1. Ti(HBr)(NH2)Br3 adsorbed on N/Ti-terminated TiN(100): RPBE//rev-vdW-DF2 (remark: the same calculation in rev-vdW-DF2 missed its lab check; a bond is so stretched that an adsorbate may be little more than its pieces; some starts fell apart, so it may be short-lived) energy of formation from Ti(s), HBr(g), NH3(g) and H2(g) -5.95 eV
2. gaseous VO(OMe)2, name: dimethoxooxovanadium: ωB97M-V//ωB97X-D3(BJ) ΔE_relax (cation, neutral geometry → cation geometry) -0.38 eV, E(anion, optimized) − E(anion, neutral geometry) -0.36 eV
3. third intermediate in the aqueous cleavage of the Si-O bond of Si(OSiH3)(OH)2-OSiH3 (a cluster model of SiO2) by water (helped by F⁻), 3 further explicit waters, etchant at 1 mol/L, associative path; at this point: adduct: ωB97M-V/SMD//B3LYP-D4 WBI of the Si–O bond to the leaving group 0.35, IAO-derived charge of the silicon center 1.86 e, partial charge on the leaving oxygen from intrinsic atomic orbital analysis -0.86 e
4. wurtzite ZnO (10-10) slab model (space group P63mc, 6 cation layers, no substrate), 2×1 supercell, 2 HF adsorbed on each surface per 34 Å² cell: one-shot HSE06 on r2SCAN+rVV10 orbitals and geometries (remark: not checked against measurements; sensitive to the arrangement of H) ionization potential change ΔI compared with the bare slab (bulk valence band top to vacuum level, both faces averaged) 1.81 eV
5. HfC in Fm-3m, #225, point defect Cu_Hf: optB86b-vdW on r2SCAN geometries (remark: not checked against measurements) Cu impurity formation energy, referenced to bulk Cu and bulk Hf 7.08 eV
6. reaction Al(N(CH3)2)(CH3)2* → Al(CH3)2* + N(CH3)2* on Mo(111): RPBE//rev-vdW-DF2 (remark: only an estimate, as no saddle converged) intrinsic activation energy of the surface step, from the adsorbed reactant 0.36 eV, saddle-point energy with respect to the gaseous reactant -1.65 eV
7. freestanding HfO2 membrane with (001) faces and 6 cation layers, derived from the polar oIII polymorph (Pca2_1), polarization along c, 1 F⁻ adsorbed on the positive surface and 1 O replaced by F on the negative surface per 26 Å² cell: r2SCAN+rVV10 (remark: not checked against measurements) average bond length d_avg of F coordinated to 2 metal atoms at the surface with negative polarization charge 2.13 Å, mean net atomic charge from Bader analysis for fluorine bonded to 2 cations on the face at the negative end of the polarisation -0.76 e, average bond length d_avg of O coordinated to 2 metal atoms at the surface with negative polarization charge 1.98 Å, mean net atomic charge from Bader analysis for oxygen bonded to 2 cations on the face at the negative end of the polarisation -1.21 e, average bond length d_avg of O coordinated to 3 metal atoms at the surface with negative polarization charge 2.16 Å, mean net atomic charge from Bader analysis for oxygen bonded to 3 cations on the face at the negative end of the polarisation -1.35 e
8. ZrO2 + 6.25 at.% Ti (cation basis), orthorhombic Pbca, antipolar, epitaxially strained to the (111) plane of the polar phase at 0% biaxial strain, in its own lowest-energy orientation, single Zr30Ti2O64 SQS: r2SCAN+rVV10 (remark: not checked against measurements) calculated electronic band gap (counting any defect levels) 3.39 eV
9. gas-phase reaction NbCl5(NH3) → NbCl5 + NH3: r2SCAN-D4//PBE0-D3(BJ) (remark: not checked against measurements) bond dissociation enthalpy at 298 K 102.9 kJ mol⁻¹
10. amorphous indium gallium zinc oxide with an atomic ratio of In:Ga:Zn = 4:2:3, O atom (neighbours Zn at 2.02 Å (which has 4 O), In at 2.04 Å (5 O), Zn at 2.11 Å (5 O), In at 2.12 Å (6 O)), pristine structure from quench run 1, 1 eV line broadening, absolute energy scale set by the measured peak of ZnO: r2SCAN with a full core hole (remark: not checked against measurements; a learned potential made the glass) O K-edge σ_abs at peak 1 of 5 0.74 Mb, oxygen K-edge photoabsorption cross section at peak 2 of 5 0.63 Mb, O K-edge XANES peak cross-section (peak 3 of 5) 0.93 Mb, maximum cross-section of the 4th of 5 peaks in the O K-edge absorption spectrum 0.86 Mb, maximum cross-section of the 5th of 5 peaks in the O K-edge absorption spectrum 0.35 Mb
11. Al(CH2CHCH2) adsorbate on the Al/Ni-terminated NiAl(110) facet: rev-vdW-DF2 q_Bader(ads) 0.81 e, ΔWF on adsorption, 0.94 nm² per adsorbate -0.53 eV, highest harmonic vibrational frequency of the adsorbate 3132 cm⁻¹
12. Ti2N in P4_2/mnm, #136, Mo impurity, chemical potentials bounded by the elemental phases or spontaneous vacancy formation, competing compounds not considered: optB86b-vdW on r2SCAN geometries (remark: not checked against measurements; a lower, disordered structure isn't counted; this route is in doubt) Ti-rich equilibrium activation enthalpy of interstitial diffusion, with its most stable site as the zero of energy 4.76 eV, N-rich equilibrium activation enthalpy of interstitial diffusion, with its most stable site as the zero of energy 6.94 eV
13. amorphous ternary oxide containing gallium and zinc in a mole ratio of 1 to 2, Ga atom (bonded to 4 O at 1.81 to 1.89 Å) (the higher in coupling of 2 such), quenched, defect-free, sample ID 1: HSE06 on r2SCAN geometries (remark: such values missed their lab check; a learned potential made the glass) C_Q (e²qQ/h) of ⁷¹Ga 11.8 MHz
14. gas-phase dissociative ionization e⁻ + ZrCl(OMe)2 → ZrCl(OMe)⁺ + OCH3 + 2 e⁻: r2SCAN-D4//ωB97X-D3(BJ) (remark: not checked against measurements) thermodynamic threshold (T = 0 K) 11.44 eV
15. 4H-SiC, point defect Cu_i, 4H polytype, +1 charge state, defect concentration 1×10²⁰ cm⁻³, free-carrier scattering neglected: PBEsol (partly with r2SCAN force constants) + T-matrix and Boltzmann transport (remark: the same calculation in r2SCAN missed its lab check on dopants that give free carriers; the defect's scattering is probably a little low; from a small supercell, whose images affect the defect strongly) lattice thermal conductivity perpendicular to the c axis at 300 K 180 W/m·K, κL ∥ c at 300 K 158 W/m·K
16. one H atom on free-standing pristine hexagonal bilayer SiO2: HSE06-D3(BJ) on r2SCAN+rVV10 geometries (remark: r2SCAN+rVV10 missed the one such barrier measured; partly strain, at r2SCAN+rVV10's lattice constant) through-sheet diffusion barrier measured from the landing position 0.08 eV, energy at the permeation saddle point (free-atom limit taken as zero) 0.05 eV, barrier to pass through the sheet from its deepest site 0.15 eV, energy relative to ½ H2 (at the transition state for passing through) 2.31 eV